NaCuIn<sub>2</sub>S<sub>4</sub> in I-42m by r²SCAN → total magnetic moment per atom 0.00 μB per atom
NaZnP in P6<sub>3</sub>/mmc by r²SCAN → mean atomic volume 19.9 Å^3/atom
Hf<sub>2</sub>ReAg in P4/mmm by PBEsol with the coupling to phonons → Sommerfeld coefficient 9.71 mJ/(mol K²)
BaRhPd in Imma by r²SCAN (remark: the magnetic order is undecided) → total magnetic moment per atom 0.12 μB per atom
Rb<sub>2</sub>KBi in P6<sub>3</sub>/mmc by HSE06 with spin-orbit coupling → E<sub>inv</sub> (HSE06, negative for inverted bands) -0.05 eV, HSE06 band gap including spin–orbit coupling 0.00 eV, topological bandgap E<sub>g</sub>,topo (HSE06) 0.00 eV
Sn3As4 in R-3m by r2SCAN+rVV10 → volumetric mass density 6.57 g/cc, energy relative to competing phases 57 meV/atom, cohesive energy (E<sub>coh</sub>) 3.26 eV/atom, total DOS at the Fermi energy 0.24 per eV per atom
Rb<sub>3</sub>NaGe<sub>4</sub> in Cmcm by HSE06 → calculated band gap 1.46 eV
uranyl metaborate in C2 by r²SCAN → optical permittivity ε<sub>opt</sub> 3.20
Ge3TeI2Br2 in Cm by r2SCAN+rVV10 → total magnetic moment per atom 0.00 μB per atom
KAuTe in Pmma by HSE06 → calculated minimum direct band gap 2.13 eV
kesterite-type Cu<sub>2</sub>ZnGeTe<sub>4</sub> by scattering in proportion to the density of states in r2SCAN with spin-orbit coupling → S (undoped, T = 600 K, τ⁻¹ ∝ DOS) -35 uV/K, Seebeck coefficient at 600 K and an electron concentration of 10²⁰ cm⁻³ with a scattering rate proportional to the density of states -35 uV/K, Seebeck coefficient at 600 K and a hole concentration of 10²⁰ cm⁻³ (scattering rate proportional to the DOS) 14 uV/K
Tl<sub>2</sub>ZnSe<sub>2</sub>S<sub>2</sub> in C2 by r²SCAN → effective hole mass m<sub>h</sub>* along the direction of largest mass 2.26 m_0, hole density-of-states effective mass 0.57 m_0, vertical energy spacing from the valence band edge to the next band below 0.27 eV, minimum splitting between the top two valence bands near the VBM 0.19 eV